Computed values

With DFT-HSE06, we obtain for hexagonal Cs4RbKSb2 [P-6m2] a calculated widest gap near the Fermi level of 0.671 eV and a calculated gap between filled and empty levels of 0.671 eV.

Calculations on Ge-site As (next to 1 Ge and 3 Si) in monoclinic ordered Si0.5Ge0.5 [P21/m] (doped with 6.25% arsenic) with DFT-HSE06 yield a calculated widest gap near the Fermi level of 0.923 eV and a calculated gap between filled and empty levels of 0.000 eV. In the lab, Si0.5Ge0.5 (alloy, amorphous) shows an optical gap of 1.45 eV (film, hydrogenated a-Si,Ge:H, about 50 at.% Ge, glow discharge, Tauc plot).

With BLYP, we obtain for tetragonal LaRuCoB2 [I-4m2] a density of states within about 0.2 eV of the Fermi level of 0.332 states/eV per atom.

Calculations on a neutral H interstitial in rhombohedral YInSe2 [R-3m] (28 atoms per supercell, pure elements as reference) with DFT-PBEsol yield a defect formation energy of 1.00 eV.

With DFT-PBEsol, we obtain for a neutral native Sn interstitial in orthorhombic Sr5Sn3 [Fmmm] (simulation box of 32 atoms) a calculated gap between filled and empty levels of 0.000 eV.

With DFT-HSE06, we obtain for rhombohedral LaIrH6 [R-3m] a calculated widest gap near the Fermi level of 3.472 eV and a calculated gap between filled and empty levels of 3.472 eV.

Calculations on Li-site Cd in trigonal KLiSO4 (substitution level 1/6) with DFT (LDA) yield a net spin moment of the cell of 1 μB and a largest spin moment on one atom of 0.220 μB.

Calculations on a (100)-oriented film of Ta4Cr (approximately 7 Å thick, {210} in cubic notation, with hafnium replacing the outermost tantalum) with DFT-HSE06 yield a calculated band gap of 0.00 eV.

With SevenNet-l3i5 (machine-learned potential), we obtain for a neutral vanadium-on-Pt antisite (12-fold site) in hexagonal V2FePt6 [P-62m] (27 atoms per supercell, pure elements as reference) (remark: not the ground state) a defect formation energy of -0.30 eV.

With PET-MAD-S 1.6 (machine-learned potential), we obtain for Si-site Sn in monoclinic Pt3Si (substitution level 1/8) a substitution energy of 1.23 eV.

Calculations on Ge-site Sb (site 3 of 3) in orthorhombic Ca2TaPt3Ge4 [C222] (substitution level 1/12) with optB88-vdW yield a density of states within about 0.4 eV of the Fermi level of 0.435 states/eV per atom.

Calculations on a (010)-oriented film of Ag3MnF7 (about 11 Å thick, orientation given in the ordered crystal's axes, with sodium in place of the outermost silver) with vdW-DF2 yield an electron affinity of 4.79 eV.

With DFT-PBEsol, we obtain for Mg-site Rh in ilmenite-type MgSiO3 (substitution level 1/14) a net spin moment of the cell of 1 μB.

With TM, we obtain for tetragonal Ta2WC3(001) surface [I4/mmm] (thickness t = 6.6 Å) (remark: doubtful: it includes the strain energy of another functional's geometry) a surface energy of 1.77 J/m2.

Calculations on orthorhombic IrSbS(010) surface [Pca21] (thickness t = 12.0 Å) with r2SCAN+rVV10 yield a calculated band gap of 0.38 eV.

Calculations on Se substituting for Ni in wolframite-type NiMoO4 [P2/c] (1 in 4) with DFT-r2SCAN (remark: not the ground state) yield a net spin moment of the cell of 4 μB and a largest spin moment on one atom of 1.662 μB.

With DFT-PBEsol, we obtain for tetragonal TiRh2Ge [I4/mmm] a volume of 13.9 Å³/atom.

Calculations on Ca substituting for Zr (8-fold site) in Mn5Si3-type Zr5Si3 [P63/mcm] (10% Ca) with r2SCAN+SOC yield a density of states within about 0.4 eV of the Fermi level of 0.533 states/eV per atom.

With DFT-r2SCAN, we obtain for a neutral Al-on-Sb antisite (site 4 of 4) in GaAl3Sb4 [P3m1] (32-atom cell) a mean outward shift of the defect site's first shell of neighbours of -0.057 Å and a largest shift of a host atom of 0.075 Å.

With MACE-MPA-0 (machine-learned potential), we obtain for a neutral C vacancy (site 4 of 6) in HfTi3Si2C6 [P3m1] (48-atom cell, from the pure elements) a defect formation energy of 0.51 eV.

With DFT-PBEsol, we obtain for Pb4Sn3S4Se3 [Cm] a calculated gap between filled and empty levels of 0.040 eV.

With DFT-r2SCAN, we obtain for Sr-site Ir in orthorhombic SrSnO3 [Imma] (substitution level 1/8) a net spin moment of the cell of 3 μB.

Calculations on N-site O (site 2 of 3) in hexagonal Nb3CN2 [P-6m2] (substitution level 1/16) with DFT-r2SCAN yield a substitution energy of -1.96 eV.

Calculations on tetragonal TiCuSn4 [P4/mcc] with DFT-r2SCAN yield a bulk modulus of 80 GPa.